First-principles data

crystal, space group, functional, result
YRh3Cu2, "P6/mmm, #191", r2SCAN meta-GGA, electron occupation of the 4d subshell per yttrium atom 2.0; mean energy of the filled yttrium 4d states measured from the Fermi level -2.63 eV; electron occupation of the 4d subshell per rhodium atom 8.4; mean energy of the filled rhodium 4d states measured from the Fermi level -2.55 eV; electron occupation of the 3d subshell per copper atom 9.6; mean energy of the filled copper 3d states measured from the Fermi level -3.21 eV
PtZnAl2, Cmcm, r2SCAN meta-GGA, electron occupation of the 5d subshell per platinum atom 9.1; mean energy of the filled platinum 5d states measured from the Fermi level -4.47 eV; electron occupation of the 3d subshell per zinc atom 10; mean energy of the filled zinc 3d states measured from the Fermi level -7.70 eV; electron occupation of the 3p subshell per aluminum atom 2.4; mean energy of the filled aluminum 3p states measured from the Fermi level -4.17 eV
La3ZnGa2, "P-3m1, #164", r2SCAN meta-GGA, electron occupation of the 5d subshell per lanthanum atom 2.3; mean energy of the filled lanthanum 5d states measured from the Fermi level -1.74 eV; electron occupation of the 4f subshell per lanthanum atom 0.2; mean energy of the filled lanthanum 4f states measured from the Fermi level -0.93 eV; electron occupation of the 3d subshell per zinc atom 9.9; mean energy of the filled zinc 3d states measured from the Fermi level -7.23 eV
Ba3InSe4Br, "I4/mcm, #140", r2SCAN+rVV10, electron occupation of the 5p subshell per barium atom 6.0; band center ε_5p − E_VBM of occupied Ba states -12.46 eV; electron occupation of the 5s subshell per indium atom 1.0; band center ε_5s − E_VBM of occupied In states -6.02 eV; electron occupation of the 5p subshell per indium atom 1.7; electron occupation of the 4p subshell per selenium atom 5.1
Li3FeF6, "Pna2_1, #33", r2SCAN+U, electron occupation of the 3d subshell per iron atom 5.5; band center ε_3d − E_VBM of occupied Fe states -4.99 eV; electron occupation of the 2p subshell per fluorine atom 5.8; band center ε_2p − E_VBM of occupied F states -2.10 eV
Fe2Co5Ge, "Pbam, #55", r2SCAN meta-GGA, electron occupation of the 4p subshell per germanium atom 3.3; mean energy of the filled germanium 4p states measured from the Fermi level -4.88 eV
Ba2Ir2In3Sn, "Cm, #8", r2SCAN meta-GGA, electron occupation of the 5p subshell per barium atom 5.9; mean energy of the filled barium 5p states measured from the Fermi level -13.70 eV; electron occupation of the 5d subshell per iridium atom 8.3; mean energy of the filled iridium 5d states measured from the Fermi level -2.16 eV; electron occupation of the 5s subshell per indium atom 1.3; mean energy of the filled indium 5s states measured from the Fermi level -5.59 eV
BaAuScTe3, C2/m, r2SCAN+rVV10, electron occupation of the 5p subshell per barium atom 6.0; band center ε_5p − E_VBM of occupied Ba states -13.68 eV; electron occupation of the 5d subshell per gold atom 9.8; band center ε_5d − E_VBM of occupied Au states -4.19 eV; electron occupation of the 3d subshell per scandium atom 1.7; band center ε_3d − E_VBM of occupied Sc states -2.71 eV
Sr11Os4O24, "I4_1/a, #88", r2SCAN meta-GGA, electron occupation of the 5d subshell per osmium atom 4.9; band center ε_5d − E_VBM of occupied Os states -5.83 eV; electron occupation of the 2p subshell per oxygen atom 5.0; band center ε_2p − E_VBM of occupied O states -3.33 eV
Tl2AgScF6, "Fm-3m, #225", r2SCAN meta-GGA, electron occupation of the 6s subshell per thallium atom 1.9; band center ε_6s − E_VBM of occupied Tl states -3.58 eV; electron occupation of the 6p subshell per thallium atom 0.4; band center ε_6p − E_VBM of occupied Tl states -4.29 eV; electron occupation of the 4d subshell per silver atom 9.9; band center ε_4d − E_VBM of occupied Ag states -0.70 eV
Pd8Au2Te, "Immm, #71", r2SCAN meta-GGA, electron occupation of the 4d subshell per palladium atom 9.4; mean energy of the filled palladium 4d states measured from the Fermi level -2.41 eV; electron occupation of the 5d subshell per gold atom 9.7; mean energy of the filled gold 5d states measured from the Fermi level -3.91 eV; electron occupation of the 5s subshell per tellurium atom 1.7; mean energy of the filled tellurium 5s states measured from the Fermi level -12.99 eV
CsTaTeO6, "P312, #149", r2SCAN meta-GGA, electron occupation of the 5p subshell per cesium atom 6.0; band center ε_5p − E_VBM of occupied Cs states -5.22 eV; electron occupation of the 5d subshell per tantalum atom 2.3; band center ε_5d − E_VBM of occupied Ta states -3.24 eV; electron occupation of the 5s subshell per tellurium atom 0.7; band center ε_5s − E_VBM of occupied Te states -8.83 eV
WRuIr2, "Ama2, #40", r2SCAN meta-GGA, electron occupation of the 5d subshell per tungsten atom 4.8; mean energy of the filled tungsten 5d states measured from the Fermi level -3.64 eV; electron occupation of the 4d subshell per ruthenium atom 7.2; mean energy of the filled ruthenium 4d states measured from the Fermi level -3.14 eV; electron occupation of the 5d subshell per iridium atom 7.8; mean energy of the filled iridium 5d states measured from the Fermi level -4.00 eV
C10H12N2O11S2U, "P-1, #2", r2SCAN+rVV10, electron occupation of the 5f subshell per uranium atom 2.6; band center ε_5f − E_VBM of occupied U states -1.81 eV; electron occupation of the 2p subshell per carbon atom 2.8; band center ε_2p − E_VBM of occupied C states -4.76 eV; electron occupation of the 2p subshell per oxygen atom 4.8; band center ε_2p − E_VBM of occupied O states -2.70 eV
Ba4RhI3, "P2/c, #13", r2SCAN+rVV10, electron occupation of the 5p subshell per barium atom 6.0; mean energy of the filled barium 5p states measured from the Fermi level -14.72 eV; electron occupation of the 4d subshell per rhodium atom 9.0; mean energy of the filled rhodium 4d states measured from the Fermi level -2.14 eV; electron occupation of the 5p subshell per iodine atom 5.7; mean energy of the filled iodine 5p states measured from the Fermi level -5.37 eV
AgCo(SeO3)2, "Pna2_1, #33", r2SCAN+U, electron occupation of the 2p subshell per oxygen atom 4.9; band center ε_2p − E_VBM of occupied O states -3.61 eV
Ca3Ir2Ga2, Pbcm, r2SCAN meta-GGA, electron occupation of the 5d subshell per iridium atom 8.4; mean energy of the filled iridium 5d states measured from the Fermi level -2.20 eV; electron occupation of the 4s subshell per gallium atom 1.5; mean energy of the filled gallium 4s states measured from the Fermi level -6.53 eV; electron occupation of the 4p subshell per gallium atom 2.7; mean energy of the filled gallium 4p states measured from the Fermi level -2.43 eV
BaRh2Sn2, "I4/mmm, #139", r2SCAN meta-GGA, electron occupation of the 5p subshell per tin atom 2.9; mean energy of the filled tin 5p states measured from the Fermi level -2.93 eV
CsAgMn2Cl6, "C2/c, #15", r2SCAN+U+rVV10, electron occupation of the 5p subshell per cesium atom 6.0; band center ε_5p − E_VBM of occupied Cs states -6.88 eV; electron occupation of the 4d subshell per silver atom 9.9; band center ε_4d − E_VBM of occupied Ag states -1.72 eV; electron occupation of the 3d subshell per manganese atom 5.2; band center ε_3d − E_VBM of occupied Mn states -3.13 eV
LaAuAs2, "P4/nmm, #129", r2SCAN meta-GGA, electron occupation of the 5d subshell per lanthanum atom 2.1; electron occupation of the 4f subshell per lanthanum atom 0.2; mean energy of the filled lanthanum 4f states measured from the Fermi level -1.52 eV; electron occupation of the 5d subshell per gold atom 9.7; mean energy of the filled gold 5d states measured from the Fermi level -4.36 eV; electron occupation of the 4s subshell per arsenic atom 1.7
Mn3O2F4, P-1, r2SCAN+U, electron occupation of the 3d subshell per manganese atom 4.9; band center ε_3d − E_VBM of occupied Mn states -3.52 eV; electron occupation of the 2p subshell per oxygen atom 5.1; band center ε_2p − E_VBM of occupied O states -3.33 eV; electron occupation of the 2p subshell per fluorine atom 5.7; band center ε_2p − E_VBM of occupied F states -5.41 eV
Sc4AuAl3, "P4/mmm, #123", r2SCAN meta-GGA, electron occupation of the 3d subshell per scandium atom 1.9; mean energy of the filled scandium 3d states measured from the Fermi level -2.09 eV; electron occupation of the 5d subshell per gold atom 9.6; mean energy of the filled gold 5d states measured from the Fermi level -5.37 eV; electron occupation of the 3p subshell per aluminum atom 2.4; mean energy of the filled aluminum 3p states measured from the Fermi level -2.77 eV
YZr2Ga, "Cmcm, #63", r2SCAN meta-GGA, electron occupation of the 4d subshell per yttrium atom 1.8; mean energy of the filled yttrium 4d states measured from the Fermi level -1.34 eV; electron occupation of the 4d subshell per zirconium atom 3.1; mean energy of the filled zirconium 4d states measured from the Fermi level -1.21 eV; electron occupation of the 4s subshell per gallium atom 1.2; mean energy of the filled gallium 4s states measured from the Fermi level -6.11 eV
CsPu(SO4)2, R-3, r2SCAN+U, electron occupation of the 5p subshell per cesium atom 6.0; band center ε_5p − E_VBM of occupied Cs states -7.24 eV; electron occupation of the 6d subshell per plutonium atom 1.1; band center ε_6d − E_VBM of occupied Pu states -6.12 eV; electron occupation of the 5f subshell per plutonium atom 5.2; band center ε_5f − E_VBM of occupied Pu states -0.49 eV